First-principles data

Q: What does HSE06+D3(BJ)//r²SCAN+rVV10 give for a single Al atom adsorbed on monolayer 1T-HfSe2 (remark: the same calculation in r2SCAN+rVV10 missed its lab check on metal adatoms; the program warned about an electronic state; may depend on the cell and k-mesh)?
A: The adsorption energy from the free atom (negative if bound) is -2.378 eV.

Task: estimate the PBEsol result for a single In adatom on Ta(110) (remark: the same calculation in r2SCAN+rVV10 missed its lab check on metal adatoms).
Answer: adsorption energy from the free atom (negative if bound) -3.138 eV

Task: estimate the r²SCAN+rVV10 result for a single Mo adatom on Pt(111) with a quarter monolayer of S (remark: this method missed its lab check on metal adatoms; the adatom is metastable, as it's lower once it enters or rearranges the surface; the program warned about an electronic state; the added element's arrangement is assumed).
Answer: adsorption energy from the free atom (negative if bound) -4.135 eV

Task: estimate the r²SCAN+rVV10 result for a single Nb adatom on Mo(100) (remark: this method missed its lab check on metal adatoms; the slab's magnetism may be an artefact).
Answer: adsorption energy from the free atom (negative if bound) -6.787 eV

Q: What does r²SCAN+rVV10 give for Nb/Al(100) (single adatom) (remark: this method missed its lab check on metal adatoms; the adatom is metastable, as it's lower once it enters or rearranges the surface; functionals disagree on its spin)?
A: The adsorption energy from the free atom (negative if bound) is -4.379 eV.

Task: estimate the RPBE result for a single Mn atom adsorbed on Ru(0001) at a biaxial strain of −1.5% (remark: the same calculation in r2SCAN+rVV10 missed its lab check on metal adatoms).
Answer: adsorption energy from the free atom (negative if bound) -3.017 eV

Q: What does rev-vdW-DF2 give for a single Ni adatom on fully H-passivated 4H-SiC(0001), one H on every outermost Si atom (remark: the same calculation in r2SCAN+rVV10 missed its lab check on metal adatoms; the program warned about an electronic state)?
A: The adsorption energy from the free atom (negative if bound) is -3.033 eV.

Q: What does r²SCAN+rVV10 give for a single Ag atom adsorbed on Cu(110) at a biaxial strain of −1.5% (remark: this method missed its lab check on metal adatoms)?
A: The adsorption energy from the free atom (negative if bound) is -3.028 eV.

Q: What does PBEsol give for Au/Nb(100) (single adatom) (remark: the same calculation in r2SCAN+rVV10 missed its lab check on metal adatoms)?
A: The adsorption energy from the free atom (negative if bound) is -4.630 eV.

Q: What does HSE06+D3(BJ)//r²SCAN+rVV10 give for an individual Co atom on an uncovered InP(110) substrate (remark: the same calculation in r2SCAN+rVV10 missed its lab check on metal adatoms; the adatom is metastable, as it's lower once it enters or rearranges the surface; it lies within the top layers, so is no ordinary adatom; D3's coefficients switch near this geometry)?
A: The adsorption energy from the free atom (negative if bound) is -2.125 eV.

Q: What does RPBE give for a single Pb adatom on TiN(111), with a full layer of O in the places of the next N (remark: the same calculation in r2SCAN+rVV10 missed its lab check on metal adatoms; an idealized termination)?
A: The adsorption energy from the free atom (negative if bound) is -2.125 eV.

Task: estimate the r²SCAN+rVV10 result for a single Hf adatom on monolayer h-BN (remark: this method missed its lab check on metal adatoms).
Answer: adsorption energy from the free atom (negative if bound) -0.856 eV

Task: estimate the rev-vdW-DF2 result for an isolated Ru adatom on clean m-HfO2(-111) (remark: the same calculation in r2SCAN+rVV10 missed its lab check on metal adatoms; the adatom is metastable, as it's lower once it enters or rearranges the surface).
Answer: adsorption energy from the free atom (negative if bound) -3.086 eV

Task: estimate the PBEsol result for Co/Rh(111) (single adatom, 3% biaxial tensile strain) (remark: the same calculation in r2SCAN+rVV10 missed its lab check on metal adatoms).
Answer: adsorption energy from the free atom (negative if bound) -4.614 eV